DFT results

| Formula | Theory | Remark | Result |
|---|---|---|---|
| HfRh3 on 4H-SiC(000-1) | r2SCAN | - | interface energy 0.73 J/m² |
| orthorhombic PbZrO3(001) (distorted by relaxation)/cubic VN(100) | r2SCAN+rVV10 | it rests on a soft mode; an idealized interface; this method failed its lab check | inverse interface capacitance with relaxed ions 0.2 m²/F; added equivalent oxide thickness with relaxed ions 0.1 Å |
| film of tetragonal BaTe3(101) on cubic K2Se(111) | r2SCAN+rVV10 with HSE06 band edges | - | valence offset (film less substrate) -0.03 eV; conduction offset (film less substrate) -1.61 eV |
| HfMo2/Ge(110) interface | r2SCAN | - | interface energy 0.32 J/m² |
| I-42d ZnSiAs2(100) on P63/mmc CuAlO2(10-10) | r2SCAN+rVV10 with HSE06 band edges | - | valence offset (film less substrate) 1.24 eV; conduction offset (film less substrate) -0.57 eV |
| P4/nmm LaOBr(001) on Fm-3m Ni(110) | r2SCAN+rVV10 | an idealized interface; this method failed its lab check | inverse interface capacitance with relaxed ions -0.5 m²/F; added equivalent oxide thickness with relaxed ions -0.2 Å |
| Al0.5625Ga0.4375Sb/In0.0625Ga0.9375Sb on In0.0625Ga0.9375Sb(001) | HSE06 + spin-orbit coupling | - | electron barrier from the first layer into the second -0.492 eV; hole barrier from the first layer into the second -0.269 eV; computed first layer's gap 1.239 eV; computed second layer's gap 0.478 eV |
| tetragonal Mo5Si3(100)/cubic OsSi(100) | r2SCAN+rVV10 | this method failed a lab check: work of separation | work of separation 4.53 J/m² |
| PbTiO3/Ba0.5Pb0.5TiO3 on PbTiO3(001) | a dielectric-dependent hybrid + spin-orbit coupling | - | hole barrier from the first layer into the second 0.102 eV; computed first layer's gap 2.467 eV; computed second layer's gap 2.518 eV |
| film of rhombohedral AlF3(0001) on monoclinic Nb2O5(100) | r2SCAN+rVV10 with HSE06 band edges | - | valence offset (film less substrate) -2.80 eV; conduction offset (film less substrate) 3.84 eV |
| Al(111) on CaF2(110) (fluorite structure) | r2SCAN+rVV10 | this method failed a lab check: a work of adhesion's change between two substrates | work of separation 0.43 J/m²; work of adhesion (at most twice the metal's surface energy) 0.43 J/m²; contact angle 126 degrees |
| orthorhombic Ag2BaSnSe4(010)/cubic ZnSe(111)A | r2SCAN+rVV10 | - | work of separation 0.73 J/m²; shortest distance across 2.44 Å; interface dipole -0.20 eV |
| CdI2 on GaS | r2SCAN+rVV10 with HSE06 band edges | this method failed a lab check: barrier for holes | hole barrier from the lower sheet into the upper -0.155 eV |
| Nb3Ni on amorphous Al2O3 | r2SCAN | a learned potential made the glass; this method failed a lab check: effective work function on HfO₂ | effective work function 3.884 eV |
| I-42d CuInTe2(001) on F-43m InAs(100), fit 2 | r2SCAN+rVV10 with dielectric-dependent hybrid r2SCAN band edges | not checked against measurements | valence offset (film less substrate) 0.59 eV; conduction offset (film less substrate) 1.08 eV |
| TiN(100)/single-layer TiS3 contact | r2SCAN+rVV10 with HSE06 band edges | this method failed a lab check: a barrier's change between two contacts, against spectra | electron barrier 0.063 eV; hole barrier 1.052 eV |
| TiSe2/single-layer MoTe2 contact | r2SCAN+rVV10 with HSE06 band edges | this method failed a lab check: a barrier's change between two contacts, against spectra | electron barrier 1.365 eV; hole barrier 0.011 eV |
| orthorhombic ZrGe2(010)/tetragonal SnF4(001) | r2SCAN+rVV10 | this method failed a lab check: work of separation | work of separation 2.24 J/m² |
| crystalline MoTi on amorphous Al2O3 | r2SCAN | a learned potential made the glass | work function of the parted electrode 4.385 eV; unrelaxed work of separation 3.597 J/m² |
| P63mc AlN(10-10) on P63/mmc Ru(10-10) | r2SCAN+rVV10 | this method missed its lab check | static permittivity of the film's bulk crystal along the normal 7.74; electronic permittivity of the film's bulk crystal along the normal 4.19 |
| film of tetragonal AgAlSe2(103) on tetragonal AgGaS2(103), fit 2 | r2SCAN+rVV10 | not checked against measurements | valence offset (film less substrate) 0.15 eV; conduction offset (film less substrate) 0.35 eV |
| 1L-PbI2/1L-WSeTe | r2SCAN+rVV10 | - | binding energy 11.85 meV/Å²; spacing 3.847 Å; interface dipole -0.011 eV |
| ZrSi2/GaSb(110) interface | r2SCAN | - | interface energy 0.68 J/m² |
| In0.375Ga0.625As0.625P0.375/AlAs on GaAs(001) | HSE06 + spin-orbit coupling | - | electron barrier from the first layer into the second 0.218 eV; hole barrier from the first layer into the second 0.501 eV; computed first layer's gap 1.252 eV; computed second layer's gap 1.971 eV |